BaNi2P4 in Immm was studied in r2SCAN, where its unscreened plasma energy ħω_pl equals 3.5 eV, its root-mean-square Fermi velocity equals 0.55 ×10⁶ m/s, its logarithmic moment ω$_{ln}$ of the Eliashberg function equals 25 meV, its Allen–Dynes root-mean-square phonon frequency ω$_{2}$ equals 33 meV, its electron-phonon coupling constant λ times mean square phonon energy equals 310 meV² and its energy below which phonons contribute 50% of the EPC constant λ equals 32 meV.

Within r²SCAN+rVV10, Mg2Al2Se4S in P-3m1 (at 300 K) is found to have a median phonon mean free path for heat conduction of 23 nm, a median phonon group velocity (heat-carrying modes) of 2.4 km/s and a median relaxation time of heat-carrying phonons of 9.4 ps.

Within r2SCAN, Ba$_{3}$Ge$_{2}$B$_{6}$O$_{16}$ in P$\bar{1}$ is found to have an rms displacement of Ba along one axis at 0 K of 3.8 pm and an rms displacement of Ba along one axis at 300 K of 9.2 pm.

Conduction electrons in BaSrTi₂N₄ in P4mm was studied in r²SCAN+SOC (remark: The undoped crystal's own electrons and holes change the coefficient by 10 μV/K or more up to 10¹⁸ per cm³ at 900 K, and the second set's often at heavier doping and lower temperature too. Those values hang on the gap, and on giving electrons and holes the same relaxation time. r2SCAN usually makes a gap too narrow. HSE06 gives these bands a gap of 1.83 eV), where its S (600 K, doping 1e+18 cm⁻³) equals -520 μV K⁻¹, its S (600 K, doping 1e+19 cm⁻³) equals -322 μV K⁻¹ and its S (600 K, doping 1e+20 cm⁻³) equals -129 μV K⁻¹.